## La5YCl6 (space group Cm)
SevenNet-l3i5 (machine-learned potential) results
remark: doubtful: it includes the strain energy of another functional's geometry
mixing enthalpy with respect to R-3m YCl and R-3m LaCl: 25.70 meV/atom